With AM05, we obtain for TiPdSi [#186] a D(E) averaged from about 0.2 eV below to about 0.2 eV above E_F of 0.408 states/eV per atom.

Calculations on InH3 [#71] with N12 yield a D(E) averaged from about 0.2 eV below to about 0.2 eV above E_F of 0.207 states/eV per atom and an average Fermi velocity of 4.435 10⁵ m/s.

With rVV10, we obtain for Pb2NH [#164] a D(E) averaged from about 0.2 eV below to about 0.2 eV above E_F of 0.252 states/eV per atom and an average Fermi velocity of 5.638 10⁵ m/s.

With MS-PBEl, we obtain for Y2CuAgC [#123] a D(E) averaged from about 0.2 eV below to about 0.2 eV above E_F of 0.696 states/eV per atom.

With MS2, we obtain for Zr2O [#164] a D(E) averaged from about 0.2 eV below to about 0.2 eV above E_F of 0.305 states/eV per atom and an average Fermi velocity of 5.347 10⁵ m/s.

With DFT (PBEsol), we obtain for CoPdNi2N [#123] a D(E) averaged from about 0.2 eV below to about 0.2 eV above E_F of 1.183 states/eV per atom, a spin polarization near the Fermi level of -60.34 %, a Hill shear modulus of 90.43 GPa, a polycrystalline Young's modulus (Hill) of 240.9 GPa, an elastic constant C11 of 387.6 GPa and an elastic constant C12 of 159.7 GPa.

Calculations on BaLa2O2 [I4/mmm] with BLYP (remark: doubtful: it relaxed to a cell whose proportions differ from the given one's by over 8%) yield a D(E) averaged from about 0.2 eV below to about 0.2 eV above E_F of 1.134 states/eV per atom, a Hill shear modulus of 12.52 GPa, a polycrystalline Young's modulus (Hill) of 32.13 GPa, an elastic constant C11 of 64.04 GPa, an elastic constant C12 of 7.57 GPa and an elastic constant C13 of 16.12 GPa.

With HSE06+D3(BJ), we obtain for TiTe2 [P63mc] (+1.5% biaxial strain in the (0001) plane) a D(E) averaged from about 0.2 eV below to about 0.2 eV above E_F of 0.338 states/eV per atom, a strain energy of 2.954 meV/atom and an avg. in-plane stress (+ = tension) of 1.248 GPa.

Calculations on TaB [Cmcm] (+0.75% uniaxial strain along [001]) with mTASK yield a D(E) averaged from about 0.2 eV below to about 0.2 eV above E_F of 0.184 states/eV per atom and an average Fermi velocity of 7.234 10⁵ m/s.

Calculations on La2AuAg3 [Pmm2] with vdW-DF-cx yield a D(E) averaged from about 0.2 eV below to about 0.2 eV above E_F of 0.864 states/eV per atom.

Calculations on ZrTiPbN2 [Cmcm] with BEEF-vdW yield a D(E) averaged from about 0.2 eV below to about 0.2 eV above E_F of 0.342 states/eV per atom.

With HSEsol, we obtain for LuIr2Al3 [#191] a D(E) averaged from about 0.2 eV below to about 0.2 eV above E_F of 0.452 states/eV per atom.

Calculations on LaRh2B2O [I4/mmm] with DFT-LDA yield a D(E) averaged from about 0.2 eV below to about 0.2 eV above E_F of 0.360 states/eV per atom.

With HSE06 hybrid DFT, we obtain for Au6LiAg [#65] (under uniaxial strain of +1.5% in the [010] direction) a D(E) averaged from about 0.2 eV below to about 0.2 eV above E_F of 0.232 states/eV per atom, a strain energy of 0.432 meV/atom and a uniaxial stress (tension positive) of 0.315 GPa.

With LAK, we obtain for AgCuAl2 [#186] a D(E) averaged from about 0.2 eV below to about 0.2 eV above E_F of 0.207 states/eV per atom.

Calculations on NbRh3In2 [#123] with LAK yield a D(E) averaged from about 0.2 eV below to about 0.2 eV above E_F of 0.511 states/eV per atom.